α-aluminum(III) oxide in R-3c, defect pair of O-site F and Al-site Mg, charge -1, spin 1/2, about C1 symmetry, nucleus: O with 4 Al at 1.85 to 2.02 Å, 2.02 Å from the atom with the most spin by HSE06 (remark: this charge is never the stable one) -> isotropic ¹⁷O hyperfine coupling a -89.7 MHz, axial ¹⁷O hyperfine coupling b (A∥ = a + 2b) -5.48 MHz, quadrupole coupling eQVzz/h of ¹⁷O 2.41 MHz, field-gradient asymmetry η 0.45, net spin on the atom (in its Voronoi cell) 0.047 electrons, net s spin on the atom (in its PAW sphere) 0.009 electrons
monoclinic hafnium(IV) oxide in P2_1/c, defect pair of Hf-site La and Hf-site Ta, charge -1, spin 1/2, about C1 symmetry, nucleus: O with 3 Hf at 2.07 to 2.34 Å, 1 Ta at 2.25 Å and 1 O at 2.38 Å, 2.25 Å from the atom with the most spin by r2SCAN on HSE06 geometries (remark: in a test radical the isotropic part was over 25% off the all-electron value) -> isotropic ¹⁷O hyperfine coupling a -3.23 MHz, axial ¹⁷O hyperfine coupling b (A∥ = a + 2b) -3.36 MHz
monoclinic ZrO2 in P21/c, vanadium (V, which isn't a vacancy) on Zr's site, charge 0, spin 1/2, about C1 symmetry, nucleus: O with 1 V at 1.90 Å and 2 Zr at 2.09 to 2.10 Å, 1.9 Å from the atom with the most spin by DD-PBE0 on HSE06 geometries -> isotropic ¹⁷O hyperfine coupling a 3.45 MHz, axial ¹⁷O hyperfine coupling b (A∥ = a + 2b) -4.33 MHz, quadrupole coupling eQVzz/h of ¹⁷O -2.12 MHz, net spin on the atom (in its Voronoi cell) 0.003 electrons
HfZrO4 in Pc, Sr on Hf's site next to W on Hf's site, polar orthorhombic phase, Hf and Zr in alternate (001) planes, charge -2, spin 1, about C1 symmetry, nucleus: O with 1 W at 2.07 Å, 1 Hf at 2.13 Å and 1 Zr at 2.15 Å, 2.07 Å from the atom with the most spin by HSE06 -> isotropic ¹⁷O hyperfine coupling a 2.03 MHz, axial ¹⁷O hyperfine coupling b (A∥ = a + 2b) 2.00 MHz, net spin on the atom (in its Voronoi cell) 0.063 electrons, net s spin on the atom (in its PAW sphere) -0.001 electrons, net p spin on the atom (in its PAW sphere) 0.011 electrons